First-principles data

[vdW-DF] orthorhombic Au1 La1 Si3 Y1 (Fmmm, #69), neutral yttrium-site vacancy, supercell size: 24 atoms, reference: pure elements (remark: doubtful: it includes the strain energy of another functional's geometry): defect formation energy = 3.31 eV
[r²SCAN] ZrTaC2 (Pmmn), (010) surface, 9.1 Å film: density of electronic states g(E) within roughly 0.2 eV on either side of the Fermi level = 0.191 states/eV per atom
[r²SCAN+SOC] Nb4SiC2 (Cmcm), Sb substituting for Si, 1 in 6: substitutional energy = 2.08 eV
[mBEEF] Bi1 Ir1 Th1, thin (110)-oriented layer, with a thickness of about 7 Å: E_vac − E_F = 3.74 eV